First-principles data

- CaGeSe₂ (space group Pm): HSE06 + SOC undoped conductivity over relaxation time (600 K) 0.00012 ×10¹⁸ per Ω m s, undoped conductivity over relaxation time (900 K) 0.0073 ×10¹⁸ per Ω m s
- indium oxyhydroxide (space group Pmn2₁), temperature: 600 K: r2SCAN meta-GGA lattice thermal conductivity (a) 9.6 W/(m K), lattice thermal conductivity (b) 5.8 W/(m K), lattice thermal conductivity (c) 7.2 W/(m K)